Simulation summary

* AlI$_3$ on unpassivated, bare Cu(111), 1.14 intact molecules per nm²: r²SCAN+rVV10 (remark: partly dissociated, with a bond stretched by over 18%) shortest bond from adsorbate I to surface Cu 2.73 Å, shortest bond from adsorbate Al to surface Cu 2.46 Å, maximum adsorption-induced Al–I bond length change 0.469 Å